Simulation summary

compound; case; functional; remark; result
α-quartz SiO2(0001) with 9.7 geminal silanols per nm²; O atom (bonded to O and Si of the surface) of adsorbed atomic O, coverage 0.70 per nm²; r2SCAN ΔSCF on r2SCAN+rVV10 geometries; "not checked against measurements; at best metastable, as a reacted form is lower; a bond of the surface opens"; initial-state part of the O 1s shift (relative to O bonded to 2 H in gaseous H2O) 2.06 eV
the reaction Co(tmeda)Cl2* → Co(tmeda)Cl* + Cl* on Co/Si-terminated CoSi(100); tmeda: tetramethylethylenediamine; harmonic transition-state theory on RPBE//rev-vdW-DF2; -; "log10 of the forward rate constant in s⁻¹ (200 °C) 11.3; log10 of the forward rate constant in s⁻¹ (300 °C) 11.6; log10 of the forward rate constant in s⁻¹ (400 °C) 11.7; log10 of the backward rate constant in s⁻¹ (300 °C, per site at unit coverages) 11.9; log10 of the reaction probability per collision from the gas (300 °C) -0.3"